Simulation summary

[r2SCAN] CKN₆O₂ in #2 (remark: doubtful): hole mass (harmonic mean over directions) = 2.823 m_e
[r2SCAN+SOC] BaGa₂Pt₂Sr in #164, (112̄0) facet, 4.4 Å slab (remark: doubtful): density of states within about 0.2 eV of the Fermi level = 0.416 states/eV per atom
[HSE06] BaCuO₂ in #152, neutral missing Cu atom, 36-site supercell, all Δμ = 0 relative to the elemental phases (remark: doubtful: it includes the strain energy of another functional's geometry): formation energy = 1.2 eV
[r2SCAN+rVV10] Al₂GaN₆Sc₃ in #164, neutral missing Sc atom (site 2 of 2), cell size N_atoms = 48 (remark: doubtful: the moment doesn't fit the electron count, so bands are partly filled on this k-mesh): theoretical widest gap near the Fermi level = 1.375 eV, theoretical gap between filled and empty levels = 0.000 eV
[TASK] half-Heusler GePtTi, Bi atom occupying a Pt lattice site, doped with 25% bismuth (remark: doubtful: the moment doesn't fit the electron count, so bands are partly filled on this k-mesh): net spin moment of the cell = 3.32 μB, largest spin moment on one atom = 0.635 μB
[HSE06] Au₉Sn in #12, (100) facet, 14.0 Å slab: work function = 4.9 eV
[WC] Al₃Cr₂ in #213: density of states within about 0.4 eV of the Fermi level = 0.787 states/eV per atom
[HSE06] CdS₂Se₁₀Zn₁₁ in #1, two dopants in close proximity: theoretical widest gap near the Fermi level = 2.357 eV, theoretical gap between filled and empty levels = 2.357 eV